First-principles data

We ran r2SCAN meta-GGA on interstitial B at the (114)[1-10] symmetric tilt grain boundary in C11b WSi2 (most stable site, one solute atom per 0.82 nm²) and found that its shortest B-Si distance from the solute is 1.97 Å, its shortest B-W distance from the solute is 2.25 Å, its B solute charge from Bader analysis is -1.74 e and its atomic volume of the B solute (Voronoi) is 10.3 Å^3.
We ran r2SCAN meta-GGA on B-for-Si substitution at the Σ5 (310)[001] STGB of fluorite NiSi2 (most stable solute configuration, Γ = 1/0.92 atoms/nm²) and found that its shortest B-Si distance from the solute is 2.11 Å, its shortest B-Ni distance from the solute is 2.14 Å, its B solute charge from Bader analysis is -1.25 e and its atomic volume of the B solute (Voronoi) is 12.9 Å^3.